First-principles data

SnSTe in No. 12, biaxially strained by +0.8% in the (100) plane by rev-vdW-DF2 => atomic volume 29.7 Å³ per atom
CaLaAuGa in No. 216 by HSE06 => atomic volume 25.9 Å³ per atom
CsVS2 in C2/c by PBEsol => atomic volume 28.9 Å³ per atom
BaMgAu2Sn in No. 119 by SevenNet-0 (machine-learned potential) => atomic volume 26.4 Å³ per atom
TiZr5 in C2/m by PBEsol => atomic volume 21.1 Å³ per atom
CdMg3ZnS2Te3 in No. 8 by PBEsol => atomic volume 27.8 Å³ per atom
BaH2CdO2Cl2 in No. 156 by r2SCAN => atomic volume 18.0 Å³ per atom
NbMoV4 in I-4m2 by HISS => atomic volume 14.2 Å³ per atom
Zn3InAlS6 in No. 146 by optB88-vdW => atomic volume 22.1 Å³ per atom
δ-Pd2Al3 in P-3m1, +2% biaxial strain in the (11-20) plane by EAM (force field) => atomic volume 17.4 Å³ per atom
Ti2GeN in No. 194 by TM => atomic volume 12.6 Å³ per atom
ScNbGe in No. 129 by HSE06 => atomic volume 18.9 Å³ per atom